Calculations on trimethylgallium adsorbed on a full inhibitor layer of (dimethylamino)trimethylsilane (bound by SiMe3(NMe2) → SiC5H14N* + ½ H2; 2.0 per nm²) on bare Mo(110) (1.54 nm² cell) with optB88-vdW//r²SCAN+rVV10 (remark: not checked against measurements; it binds more strongly between the inhibitors) yield a molecular adsorption energy (negative if bound) of -0.52 eV.
Calculations on HCl adsorbed on a β-Si₃N₄(101̄0) surface terminated with 4.5 NH₂ nm⁻² and 4.5 NH nm⁻² (coverage 0.76 per nm², reacted: split into Cl (unbound) and H (on N), 1 Cl-H bond opened) with HSE06-D3//r²SCAN+rVV10 (remark: not checked against measurements; other products may be lower) yield a reactive adsorption energy from the gas (negative if exothermic) of -1.58 eV.
Calculations on the gas-phase dissociative electron attachment e⁻ + GaCl2(PH3) → GaCl2⁻ + PH3 with PBE0-D3(BJ)//ωB97X-D3(BJ) (remark: not checked against measurements) yield a thermochemical threshold energy at 0 K of -2.47 eV.
With r²SCAN with a full core hole, we obtain for an O atom (neighbours Ga at 1.82 Å (which has 5 O), Zn at 1.91 Å (4 O), Zn at 2.07 Å (5 O)) in amorphous multicomponent oxide with In, Ga and Zn cations in a mole ratio of 1:3:2 (defect-free, melt-quenched sample 4, broadened by 1 eV, energy scale aligned to the experimental peak of ZnO) (remark: not checked against measurements; a learned potential made the glass) a peak cross-section of the O K-edge absorption (1st of 4 peaks) of 1.09 Mb, a peak cross-section of the O K-edge absorption (2nd of 4 peaks) of 0.87 Mb, a peak cross-section of the O K-edge absorption (3rd of 4 peaks) of 0.80 Mb and a peak cross-section of the O K-edge absorption (4th of 4 peaks) of 0.40 Mb.
With r²SCAN+rVV10, we obtain for a short-circuited W(111)/wurtzite AlN(0001)/W(111) capacitor (film: 8 cation layers, single domain, electrodes: BCC W strained to film, interfaces: abrupt) (remark: not checked against measurements) an out-of-plane polarization in the film's middle as a share of the bulk's of 99 %.
With transition-state theory on rev-vdW-DF2//r²SCAN+rVV10, we obtain for the reaction O-H* + AlMe2(OiPr) → O-AlMe(OiPr)* + CH4 (AlMe2(OiPr) = isopropoxodimethylaluminium) on amorphous SiO2 with 4.1 OH per nm² (1.45 nm² cell, gas at 10 Pa) (remark: this method missed its lab check on sticking probabilities; one patch of a glass that a learned potential made; the adsorbed and transition states count from slightly different forms of the surface; the slab has a lower form; with estimated vibrations) a log10 of the rate constant of the reaction from the adsorbed state in s⁻¹ (250 °C) of 7.0.
Calculations on a nitrogen substitutional on oxygen in monoclinic Ga₂O₃ (O site with 3 Ga ligands, mean bond length 1.91 Å, net spin moment 1 μB when the charge is +4 and 0 μB when it is +3) with r2SCAN (remark: it has rearranged away from the named sites; the same atoms are lower as another defect; one charge is never the lowest (negative U); the spin is unsure; the host also self-traps holes; from an extrapolated curve; such barriers missed their lab check, and real ones can be far lower) yield a Marcus capture barrier (hole capture at charge +3) of 0.29 eV.
With a collision-limit estimate on ωB97M-V//PBE0-D3(BJ), we obtain for the gas-phase reaction BH2(OtBu) → BH(OtBu) + H (remark: not checked against measurements) a log10 of an upper bound on the high-pressure rate constant in s⁻¹ (200 °C) of -31.2, a log10 of an upper bound on the high-pressure rate constant in s⁻¹ (300 °C) of -22.8 and a log10 of an upper bound on the high-pressure rate constant in s⁻¹ (400 °C) of -16.9.
Calculations on the reaction AlH(CH3)2* → Al(CH3)2* + H* on Al-terminated θ-CuAl2(001) precovered with 2.2 acac per nm² (1.83 nm² cell, acac: acetylacetonate) with RPBE//rev-vdW-DF2 (remark: the layer has a lower arrangement that the search missed; the surface itself rearranges; counts from the reactant's rearranged layer; the clean surface's cell may differ in width) yield an energy of the transition state less that on the clean surface, both relative to the gas of 0.67 eV.
With r²SCAN+rVV10, we obtain for a surface Cu atom (bonded to 8 Cu, and to 2 C of the adsorbate; 0.1 Å above the adsorbate-free surface's top heavy atom; one of 2 alike) beside intact adsorbed pyridine on bare Cu(100) (coverage 0.99 per nm²) a shortest bond length Cu-Cu of 2.49 Å, a longest bond length Cu-Cu of 2.67 Å, a shortest bond length Cu-C (to the adsorbate) of 2.23 Å and a longest bond length Cu-C (to the adsorbate) of 2.29 Å.
With HSE06 ΔSCF on r²SCAN+rVV10 geometries, we obtain for an N atom (bonded to 2 H and N) of gaseous 1,1-dimethylhydrazine (Me2NNH2) (isolated molecule) a core-level N 1s binding energy (from the vacuum level, calibrated to one measured line) of 405.56 eV and a core-level N 1s binding-energy shift (relative to N bonded to 3 H in gaseous NH3) of 0.04 eV.
With r2SCAN, we obtain for an O atom (bonded to 3 In and 1 Ga; 2.69 Å from the defect) at interstitial H (charge -1; as H on metal; nearest metals Zn at 1.6 Å, Ga at 2.0 Å, Zn at 3.0 Å, Zn at 3.1 Å and In at 3.2 Å) in underdense amorphous InGaZnO₄ of density 5.53 g/cm³ (remark: not checked against measurements; a learned potential made the glass; usually not the lowest form at this charge; without the cell's charged background, about 0.2 eV higher per unit of positive charge; with the core hole its sign may differ) an initial-state O 1s binding-energy shift (relative to its element's mean in the defect-free film) of -0.03 eV and an initial-state O 1s binding-energy shift (relative to the same atom without the defect) of -0.27 eV.
Calculations on Ge on Al's site in wurtzite AlN (P63mc) (charge -1, atom: Al with 5 N at 1.95 to 2.05 Å, 4.7 Å from the defect) with PBEsol ΔSCF on r²SCAN geometries (remark: such values missed their lab check, which had only other elements) yield a core-level Al 2p binding-energy shift (relative to the perfect crystal) of -0.73 eV.
With PBE0-D3(BJ), we obtain for gaseous Sn(NCO)4 a Sn-N distance (centre to ligand) of 1.982 Å, an intrinsic atomic orbital charge on the central Sn of 1.77 e and a Bader charge on the central Sn of 2.42 e.
Calculations on a C atom (bonded to 3 F and C) of intact adsorbed CF3COOH on hydroxylated α-Al₂O₃(0001) (15.3 bridging OH/nm²) (0.73 nm⁻² coverage) with HSE06 ΔSCF on r²SCAN+rVV10 geometries (remark: not checked against measurements; partly dissociated, with a bond stretched by over 18%) yield a core-level C 1s binding-energy shift (relative to C bonded to 3 F and C in gaseous CF3COOH) of -2.24 eV.
Calculations on an isolated pair of neutral Rb and Sr atoms (lowest electronic state found) with scalar-relativistic r²SCAN yield an energy of the next electron configuration found above the lowest (2.8 Å apart) of 0.31 eV, an energy of the next electron configuration found above the lowest (3 Å apart) of 0.22 eV, an energy of the next electron configuration found above the lowest (3.25 Å apart) of 0.06 eV, an energy of the next electron configuration found above the lowest (3.5 Å apart) of 0.12 eV, an energy of the next electron configuration found above the lowest (3.75 Å apart) of 0.29 eV and an energy of the next electron configuration found above the lowest (4 Å apart) of 0.44 eV.
With B2GP-PLYP-D3(BJ)//ωB97X-D3(BJ), we obtain for electron-attachment-induced dissociation of gaseous PtH into Pt⁻ and a neutral hydrogen atom (remark: not checked against measurements) a thermochemical threshold energy at 0 K of 1.40 eV.
Calculations on a surface Si atom (bonded to 4 Ni and Si, and to Pt of the adsorbate; 0.2 Å above the adsorbate-free surface's top heavy atom) beside intact adsorbed Pt(MeCp)Me3 on bare NiSi(010), in the setting Pnma, whose b is the shortest axis (coverage 0.89 per nm²) with r²SCAN on r²SCAN+rVV10 geometries (remark: the thin slab distorts; the surface is metastable, as it has a lower form; partly dissociated, with a bond stretched by over 18%; at best metastable, as a reacted form is lower) yield a Bader charge of Si (ground state) of 0.35 e and a Bader charge of Si (with the core hole, counting its charge) of -0.45 e.
Calculations on the gas-phase reaction Al(CH3)Br2 → AlBr + CH3Br with CCSD(T)//PBE0-D3(BJ) (remark: the same calculation in ωB97M-V missed its lab check on main-group barriers) yield an activation enthalpy at 298 K (one step) of 416.2 kJ/mol.
With r²SCAN-D4//ωB97X-D3(BJ), we obtain for gaseous SiHCl2Br (name: bromodichlorosilane) (remark: this method's mean absolute error is over its lab check's limit) a vertical ionization energy of 10.73 eV.
Calculations on NiCl2(10-14) with one added NiCl2 unit (1.44 nm² cell) with HSE06-D3(BJ)//r²SCAN+rVV10 yield a highest occupied level of the slab (relative to vacuum) of -8.11 eV and a lowest unoccupied level of the slab (relative to vacuum) of -4.64 eV.
Calculations on the reaction SiHCl3(g) → SiCl3* + H* (dissociative adsorption) at two bonded surface atoms (bare Si and bare Si) on otherwise H-covered Si(110) (1.25 nm² cell) with rev-vdW-DF2//r²SCAN+rVV10 (remark: not checked against measurements) yield an adsorption energy before reaction (negative if bound) of -0.38 eV and a reaction energy (from the separated reactants to the product) of -2.10 eV.
Calculations on Cu on Si's site in Si2N2O (Cmc21) (charge -1, spin 1, about C1 symmetry, nucleus: Cu with 1 O at 1.82 Å and 3 N at 1.87 to 1.91 Å, part of the defect and with the most spin) with HSE06 (remark: not checked against measurements) yield a quadrupole coupling eQVzz/h of ⁶³Cu of -50.1 MHz and a field-gradient asymmetry η of 0.62.
Calculations on a vacancy on the oxygen sublattice adjacent to a nitrogen substitutional on oxygen in monoclinic HfO₂ (P2₁/c) (charge 0, spin 1/2, on the O site with 4 Hf at a mean 2.20 Å and the O site with 3 Hf at a mean 2.08 Å, about C1 symmetry, nucleus: Hf with 6 O at 2.06 to 2.25 Å and 1 N at 2.19 Å, 6.16 Å from the atom with the most spin) with PBEsol on HSE06 geometries (remark: hardly checked against measurements for such a metal; the orbital term is left out, and may be large; the isotropic part lacks core polarization) yield an isotropic ¹⁷⁷Hf hyperfine coupling a of 21.0 MHz and an axial ¹⁷⁷Hf hyperfine coupling b (A∥ = a + 2b) of 0.92 MHz.
With r²SCAN+rVV10, we obtain for Ga-doped rocksalt Al₀.₇₅Sc₀.₂₅N with 16.7% of the cation sites substituted (fully relaxed, single Al₂₈Sc₁₂Ga₈N₄₈ SQS) a volume per cation site of 18.49 Å³.
Calculations on H2O adsorbed on a full inhibitor layer of bis(dimethylamino)dimethylsilane (bound by SiMe2(NMe2)2 → SiC4H12N* + C2H6N*; 1.3 per nm²) on clean W(110) (slab cell with a surface area of 1.48 nm²) with rev-vdW-DF2//r²SCAN+rVV10 (remark: r2SCAN+rVV10 missed its lab check on layers' densities and losses) yield a molecular adsorption energy (negative if bound) of -0.20 eV.
Calculations on Sn_Mo defect in a free-standing 2H-MoTe₂ monolayer with dielectric-dependent range-separated hybrid r²SCAN (remark: such values missed their lab check) yield a transition level above valence band (+1/0) of 0.49 eV, a transition level below conduction band (+1/0) of 1.41 eV, a transition level relative to the vacuum level (+1/0) of -4.91 eV, a transition level above valence band (0/-1) of 1.01 eV, a transition level below conduction band (0/-1) of 0.89 eV and a transition level relative to the vacuum level (0/-1) of -4.39 eV.
With ωB97X-D3(BJ), we obtain for gaseous RuMe (name: methylruthenium) a Hirshfeld charge on the Ru atom of 0.23 e, a Hirshfeld charge on the methyl ligand of -0.23 e, a Hirshfeld spin population on the Ru atom of 2.93 and a Hirshfeld spin population on the methyl ligand of 0.07.
With r²SCAN+rVV10, we obtain for wz-GaN with a cation-site B concentration of 12.5% (zero stress, single Ga₄₂B₆N₄₈ SQS, homogeneous polarization switching via the nonpolar h-BN-like phase) a spontaneous polarization (half the charge switched along c) of 141.0 μC/cm², a mean travel of the anions relative to the cations of 1.248 Å and an effective charge of an anion over its travel of -2.97 e.
Calculations on Pt-for-Ti substitution in amorphous TiN (mean across local environments, one per site) with PBEsol on r²SCAN geometries (remark: not checked against measurements; a learned potential made the glass; some hops differ from the host atom's; sites were chosen for an easy hop of the host's atom) yield a binding energy to a neighbouring Ti vacancy (positive if they attract) of -0.23 eV and an activation energy of the vacancy hop relative to Ti's own (barrier difference less binding) of -0.78 eV.
Calculations on the reaction O-[C3H9Si]* + Hf(NMe2)4 → O-Hf(NMe2)3* + [C3H9Si]NMe2 (Hf(NMe2)4 = tetrakis(dimethylamido)hafnium) at a full inhibitor layer of (dimethylamino)trimethylsilane (bound by SiMe3(NMe2) + H* → SiC3H9* + C2H7N; 3.4 per nm²) on amorphous TiO₂ with 4.1×10¹⁴ OH/cm² (1.46 nm² supercell, gas pressure 10 Pa) with transition-state theory on rev-vdW-DF2//r²SCAN+rVV10 (remark: not checked against measurements; from a constrained structure, not a true saddle; one patch of a glass that a learned potential made; with estimated vibrations) yield a log10 of the net rate per site in s⁻¹, ignoring competing reactions (150 °C) of -19.0, a log10 of the net rate per site in s⁻¹, ignoring competing reactions (250 °C) of -16.5 and a log10 of the net rate per site in s⁻¹, ignoring competing reactions (350 °C) of -14.8.
Calculations on the NO⁺ + Co(CO)₂ + 2e⁻ fragmentation channel of gas-phase Co(CO)₂(NO) under electron impact with PBE0-D3(BJ)//ωB97X-D3(BJ) (remark: not checked against measurements; the double hybrid and the other functionals disagree) yield a thermochemical threshold energy at 0 K of 11.37 eV.